DFT results

Lu2YLaO6 [Pmn21] | WC (remark: doubtful: it includes the strain energy of another functional's geometry) | energy of mixing from LaLuO3 and YLuO3 in the Pnma structure: 5.082 meV/atom
Lu4YLa3O12 [Pm] | r2SCAN (remark: doubtful: it includes the strain energy of another functional's geometry) | energy of mixing from LaLuO3 and YLuO3 in the Pnma structure: 6.093 meV/atom